First-principles data

rhombohedral Cu4LaP2 (R-3m)
functional: r2SCAN
average Bader charge of La: 1.52 e
average Bader charge of Cu: 0.13 e
average Bader charge of P: -1.02 e

tetragonal Al2NiFe (P4/mmm)
functional: r2SCAN
average Bader charge of Fe: -2.13 e
average Bader charge of Ni: -1.62 e
average Bader charge of Al: 1.87 e

monoclinic Au2Cu6Ge (P2/m)
functional: r2SCAN
average Bader charge of Cu: 0.15 e
average Bader charge of Au: -0.41 e
average Bader charge of Ge: -0.06 e

orthorhombic InZn2Sr3 (Cmmm)
functional: r2SCAN
average Bader charge of Sr: 1.25 e
average Bader charge of Zn: -1.19 e
average Bader charge of In: -1.39 e